According to WC, a Pb dopant on a Na site in F2INaO2 in Cmcm, orthorhombic (substituted fraction x = 1/4) (remark: doubtful: it includes the strain energy of another functional's geometry) has an energy of substitution of 2.52 eV.

At the LDA level, Al substituting for Ge in SnGeO4 in Pmn21 (1 in 4) (remark: doubtful: it includes the strain energy of another functional's geometry) shows an energy of substitution of -2.32 eV.

According to MACE-MPA-0 (machine-learned potential), a Ce dopant on a Ge site (site 1 of 5) in ordered Si1.75Ge1.25N4 in P1, triclinic (substituted fraction x = 1/5) has an energy of substitution of -0.72 eV.

According to vdW-DF-C09, a Zn dopant on a Ga site in GaInO3 in R-3, rhombohedral (substituted fraction x = 1/8) (remark: doubtful: it includes the strain energy of another functional's geometry) has an energy of substitution of 2.81 eV.

According to PBE, a Mg dopant on an Al site in AlAs6Ga3In2 in P3m1, trigonal (substituted fraction x = 1/4) has an energy of substitution of 0.49 eV.

At the MACE-MPA-0 (machine-learned potential) level, an As dopant on a Si site (next to 2 Co and 2 Ni) in Co3NiSi8 in P-1, triclinic (substituted fraction x = 1/24) shows an energy of substitution of 0.97 eV.

At the PET-OMat-S (machine-learned potential) level, a Nb dopant on a Zr site in B1 NZr (substituted fraction x = 1/16) shows an energy of substitution of 1.69 eV.

At the LDA level, an Ag dopant on a Hg site in ordered Cd0.5Hg0.25Zn0.25Se in P1, triclinic (substituted fraction x = 1/4) (remark: doubtful: it includes the strain energy of another functional's geometry) shows an energy of substitution of 1.04 eV.

According to PBEsol, an In dopant on an Al site in AlZn in P-6m2, hexagonal (substituted fraction x = 1/18) has an energy of substitution of 0.59 eV.

According to PBE, a Sn dopant on a Ga site in ordered In0.25Ga0.25Sc0.5N in P3m1, trigonal (substituted fraction x = 1/4) (remark: doubtful: it includes the strain energy of another functional's geometry) has an energy of substitution of 1.61 eV.

According to r2SCAN, a Cd dopant on an Ag site (site 2 of 2) in Ag3Cu3Sn2 in Pmm2, orthorhombic (1 in every 12, with -0.75% equibiaxial strain parallel to (100) in the ordered crystal's frame) (remark: doubtful: it includes the strain energy of another functional's geometry) has an energy of substitution of 0.41 eV.

According to PBE, a Bi dopant on an As site in thortveitite-type As2Mg2O7 (substituted fraction x = 1/6) has an energy of substitution of 2.90 eV.

At the PBE+D3(BJ) level, an I dopant on a S site (next to 3 In) in ordered In0.25Ga0.75Se0.5S0.5 in P3m1, trigonal (substituted fraction x = 1/8) shows an energy of substitution of 1.40 eV.

At the LDA level, Ge substituting for Ga in InGaAsSb in R3m (1 in 7) shows an energy of substitution of 0.93 eV.

At the vdW-DF-cx level, Ta substituting for W in WMoSe4 in P-6m2 (1 in 4) (remark: doubtful: it includes the strain energy of another functional's geometry) shows an energy of substitution of -0.75 eV.

At the r2SCAN level, a W dopant on a Ta site (site 1 of 2) in LuO8Ta2Y in C2, monoclinic (substituted fraction x = 1/4) (remark: doubtful) shows an energy of substitution of 3.75 eV.

At the LAK level, a Te dopant on a Br site in Be2BrN2Y in P-6m2, hexagonal (substituted fraction x = 1/4) (remark: doubtful: it includes the strain energy of another functional's geometry) shows an energy of substitution of 1.90 eV.

At the LAK level, a Zn dopant on a Pd site in PdPtSi in C2/m, monoclinic (substituted fraction x = 1/8) (remark: doubtful: it includes the strain energy of another functional's geometry) shows an energy of substitution of 1.12 eV.

At the r2SCAN level, a Ga dopant on a Sn site (site 1 of 2) in ε-AuSn2 (substituted fraction x = 1/16) (remark: doubtful: it includes the strain energy of another functional's geometry) shows an energy of substitution of 0.13 eV.

At the PET-OMat-S (machine-learned potential) level, an In dopant on an Al site (site 1 of 3) in Al2O3 in R-3, rhombohedral (substituted fraction x = 1/16) shows an energy of substitution of 4.84 eV.

At the r2SCAN level, a Sb dopant on a Se site in Mg6S5Se in P3m1, trigonal (substituted fraction x = 1/4) (remark: doubtful: it includes the strain energy of another functional's geometry) shows an energy of substitution of 3.73 eV.

At the PBEsol level, a Fe dopant on a Si site in Al2GeO7Si in Cm, monoclinic (substituted fraction x = 1/4) shows an energy of substitution of 6.51 eV.

At the r2SCAN level, an Al dopant on a Sn site (next to 4 Ge) in CGe2Sn3 in P3m1, trigonal (substituted fraction x = 1/12) (remark: doubtful: it includes the strain energy of another functional's geometry) shows an energy of substitution of -0.46 eV.

At the LDA level, a Lu dopant on a Hf site in CdI2-type HfSe2 (substituted fraction x = 1/9) (remark: doubtful: it includes the strain energy of another functional's geometry) shows an energy of substitution of -0.29 eV.

At the PBE+D3(BJ) level, P substituting for Se in Sn2S3Se in P3m1 (1 in 4) shows an energy of substitution of 1.80 eV.

According to PBEsol, a Li dopant on a Na site in rhombohedral NaNbO3 in R3c, rhombohedral (substituted fraction x = 1/8) (remark: doubtful: it includes the strain energy of another functional's geometry) has an energy of substitution of -0.02 eV.

At the PBE level, Mo substituting for W in Li2TiWO6 in R3 (1 in 4) (remark: doubtful) shows an energy of substitution of 0.84 eV.

At the PET-OMat-S (machine-learned potential) level, a Ti dopant on a Cr site in CdCr2Se4 in I4_1/amd, tetragonal (substituted fraction x = 1/8) shows an energy of substitution of -1.20 eV.

At the PET-MAD-S 1.6 (machine-learned potential) level, Ag substituting for Cd in Li2AuCd in Fm-3m (1 in 8) shows an energy of substitution of 0.18 eV.

According to PBEsol, a Pb dopant on a Ga site in A15 GaNb3 (substituted fraction x = 1/8) (remark: doubtful: it includes the strain energy of another functional's geometry) has an energy of substitution of 1.14 eV.

According to LDA, a Cl dopant on an O site (next to 1 Si and 2 Sn) in ordered Sn0.75Si0.25O2 in Cmmm, orthorhombic (substituted fraction x = 1/16) (remark: doubtful: it includes the strain energy of another functional's geometry) has an energy of substitution of 4.47 eV.

At the r2SCAN level, a Ta dopant on a Nb site in M-NbO4Y (substituted fraction x = 1/4) shows an energy of substitution of -0.43 eV.